DFT results

[MACE-MPA-0 (machine-learned potential)] Mg3FeB8 in Cmmm, #65, neutral Mg vacancy (V_Mg) (site 1 of 2), 24-atom cell, from the pure elements: ΔE_f = 1.65 eV
[DFT-PBEsol] Sb4Se3Te3 in P-1, #2, neutral Te vacancy (V_Te) (3-fold site), 30-atom cell, from the pure elements: ΔE_f = 1.32 eV
[DFT-PBEsol] ZrTaS4, neutral Zr vacancy (V_Zr) in a sheet, 36-atom cell, from the pure elements: ΔE_f = 5.43 eV
[r2SCAN+SOC] Nb in Im-3m, #229, neutral vacancy (V_Nb), 32-atom cell, from the pure elements (remark: doubtful: it includes the strain energy of another functional's geometry): ΔE_f = 2.56 eV; vs experiment: Nb (bcc, Im-3m): vacancy formation energy 2.6 eV (positron annihilation)